Calculated properties

TM gives MgNiSi (magnesium nickel silicide) in Pnma a calculated energy band gap of 0.00 eV. HSEsol predicts that the (101) facet of Ti-In-Al compound Ti5In4Al in P4/mmm (11.6 Å thick film) has a calculated energy band gap of 0.00 eV.